Computed values

| compound | system | theory | defect formation enthalpy ΔHf [eV] |
|---|---|---|---|
| β2-Na2ThF6 | neutral v_{F} defect (12-fold site), 27-atom supercell, referenced to the pure elements | PBEsol | 6.38 |